DFT results

- AuZn2 (space group Pnma): r2SCAN resistivity–mean free path product along the worst axis 12.6 ×10⁻¹⁶ Ω m²